First-principles data

[HSE12] orthorhombic ReFe (space group Pmma): theoretical electronic band gap = 0.00 eV
[rVV10] BiAsTe3 (space group C2/m): atomic volume = 33.2 Å³ per atom
[PBEsol] cubic TiFe₄In (space group F4̄3m) (remark: doubtful; without LO-TO splitting): maximum zone-center phonon frequency (no LO-TO splitting) = 367 cm⁻¹
[HSE06+D3(BJ)] tetragonal CuScTe₂ (space group P4̄m2): theoretical direct band gap = 2.608 eV
[SevenNet-l3i5 (machine-learned potential)] cubic Mn₂IrIn (space group F4̄3m): bulk modulus K = 133 GPa
[WC] hexagonal MoN (molybdenum mononitride) (space group P6₃/mmc) (remark: doubtful: it includes the strain energy of another functional's geometry): formation enthalpy = -0.58 eV per atom [experimental value: MoN (phase not stated): formation enthalpy = -70 kJ/mol]
[AM05] hexagonal Ta₂VFe₃ (space group P6₃/mmc): total magnetic moment per atom = 0.63 Bohr magnetons per atom
[PBEsol] orthorhombic Hf₅C₄P (space group Immm) (remark: without LO-TO splitting): maximum zone-center phonon frequency (no LO-TO splitting) = 623 cm⁻¹
[r2SCAN+rVV10] orthorhombic Al₂PN (space group Amm2): mass density = 2.689 g/cc, mean nearest-neighbour distance = 1.929 angstrom, lattice constant a = 3.637 angstrom, cell parameter along the b axis = 5.621 angstrom, unit cell dimension c = 5.977 angstrom, mean first-shell distance ⟨R⟩ for the Al site = 1.864 angstrom
[MACE-MPA-0 (machine-learned potential)] orthorhombic Pb₃MgS₄ (space group Cmmm): formation enthalpy = -0.69 eV per atom
[r2SCAN+rVV10] cubic AuRh₇ (space group Fm3̄m): density of states within about 0.2 eV of the Fermi energy = 1.566 states/eV per atom
[PET-OMat-S (machine-learned potential)] trigonal CoPd₂CuSn₄ (space group P3m1): bulk modulus K = 98 GPa
[HSE06] tetragonal Y₂OsPt₃Si₄ (space group P4̄m2): theoretical electronic band gap = 0.00 eV
[vdW-DF2] orthorhombic MnFe₅Pt₂ (space group Pmmm) (remark: doubtful: it relaxed to a cell whose proportions differ from the given one's by over 8%): density of states within about 0.2 eV of the Fermi energy = 0.884 states/eV per atom, spin polarisation in the vicinity of the Fermi level = -52.17 %, largest local magnetic moment (spin contribution) = 3.409 μB
[vdW-DF-cx] tetragonal CHN (space group I4mm), at 1.5 GPa: atomic volume = 11.2 Å³ per atom
[SevenNet-l3i5 (machine-learned potential)] monoclinic PtCo₂CuRuAl₅ (space group Cm), -3% uniaxial strain along [010]: atomic volume = 14.0 Å³ per atom
[r2SCAN] USn (space group R-3m): density of states within about 0.2 eV of the Fermi energy = 1.292 states/eV per atom, average electron speed at the Fermi level = 3.250 10⁵ m/s, spin polarisation in the vicinity of the Fermi level = 63.19 %, largest local magnetic moment (spin contribution) = 2.032 μB
[r2SCAN] orthorhombic Ru₂AgCu₃ (space group Amm2): theoretical electronic band gap = 0.00 eV
[r2SCAN+D3(BJ)] monoclinic C₈H₅NiS₅ (space group P2₁), at 6 GPa: largest local magnetic moment (spin contribution) = 0.449 μB
[MS-B86bl] hexagonal PdNi₅ (space group P6̄2m): total magnetic moment per atom = 0.66 Bohr magnetons per atom
[optB88-vdW] orthorhombic PbZrO₃ (lead zirconium oxide) (space group Amm2): theoretical direct band gap = 2.919 eV
[LDA] tetragonal NaAlSe₂ (space group I4̄2d): theoretical direct band gap = 2.417 eV
[PBEsol] monoclinic AgZnPS₂O₂ (space group C2): theoretical direct band gap = 2.673 eV
[HSE06] orthorhombic Pb₃STe₂ (space group Immm) (remark: doubtful): conduction-band effective mass = 0.16 m0
[optB86b-vdW] MnGeTe4 (space group C2/m): density of states within about 0.2 eV of the Fermi energy = 0.590 states/eV per atom, spin polarisation in the vicinity of the Fermi level = 1.87 %, largest local magnetic moment (spin contribution) = 2.882 μB
[PBEsol] V2InO6 (space group C2/m), +2.25% biaxial strain in the (001) plane, other dimensions held: total magnetic moment per atom = 0.11 Bohr magnetons per atom
[r2SCAN] orthorhombic V₄W₄Sn (space group Imm2), at 4 GPa: atomic volume = 15.1 Å³ per atom
[PBEsol] tetragonal FePt₃Pd₁₂ (space group P4/mmm), at 2.5 GPa: theoretical electronic band gap = 0.00 eV
[HSE06] HfMoZr4N6 (space group Pm): density of states within about 0.4 eV of the Fermi energy = 0.250 states/eV per atom
[LDA] Pt5RuZn4 (space group P4/mmm): density of states within about 0.2 eV of the Fermi energy = 0.559 states/eV per atom
[MACE-MPA-0+D3(BJ) (machine-learned potential)] monoclinic Sb₈Se₅STe₆ (space group Cm), +3% uniaxial strain along [100]: atomic volume = 28.9 Å³ per atom
[MVS] tetragonal Ag₂ScGaS₄ (space group I4̄2m): theoretical electronic band gap = 1.99 eV